Computed values

antiperovskite Ca3NSb
functional: HSE06@PBE
calculated bandgap: 1.37 eV

chalcopyrite LiInTe2 in I-42d, (110) surface, 6.9 Å film
functional: hybrid DFT (HSE06)
calculated bandgap: 2.43 eV
experiment: bulk LiInTe2 (tetragonal, I-42d): band gap = 1.5 eV (direct)

La2 S2 Te1 in Fmmm
functional: HSE06+D3(BJ)
calculated bandgap: 1.83 eV

Cd3 S3 Se1 Te1 Zn2 in P1
functional: DFT-PBEsol
calculated bandgap: 0.78 eV

2H-silicon carbide(10-10) surface in P6_3mc, hydrogen-terminated film, 5.3 Å thick
functional: PBE0@PBE
calculated bandgap: 5.11 eV
experiment: bulk SiC (2H, P63mc): band gap = 3.3 eV (298 K, indirect, approximate)

SiGe in I-4m2, (100) surface, 7.9 Å film, hydrogen-capped
functional: DFT-PBE
calculated bandgap: 1.13 eV
experiment: Si0.5Ge0.5 (alloy, amorphous): optical gap = 1.45 eV (film, hydrogenated a-Si,Ge:H, about 50 at.% Ge, glow discharge, Tauc plot)

As3 Nb4 P1 in C2
functional: DFT-PBE
calculated bandgap: 0.00 eV

LaI2 (lanthanum diiodide) in I4/mmm, freestanding sheet, thickness of 3 layers
functional: PBE+D3(BJ)
calculated bandgap: 0.00 eV
experiment: bulk LaI2 (I4/mmm): band gap = 0 eV (metallic, no gap)

hafnon (hafnium silicate), (110) face, 11.6-Å-thick slab
functional: HSE06@PBE
calculated bandgap: 6.39 eV
experiment: bulk HfSiO4 (amorphous): band gap = 6.0 eV

As2 O9 Si3 in P6_3/m
functional: hybrid DFT (HSE06)
calculated bandgap: 6.35 eV

PbCdS2 (lead cadmium sulfide) in R-3m, (10-10) face, 4.6-Å-thick slab
functional: PBE0@PBE
calculated bandgap: 2.95 eV

BaAl2Te4 (barium aluminum telluride) in I422, (100) face, 16.9-Å-thick slab
functional: rev-vdW-DF2
calculated bandgap: 1.66 eV